We ran RPBE//r²SCAN+rVV10 on the reaction SiH3(g) + Cl* → SiH3Cl(g) (abstraction by a radical) at a surface Ge atom on Ge(110):Cl (1.36 nm² supercell) (remark: r2SCAN+rVV10 missed its lab check on barriers; includes the strain of a crowded layer; no saddle was found) and found that its maximum uphill energy along the full pathway through desorption, from any state to any later one is 0.00 eV.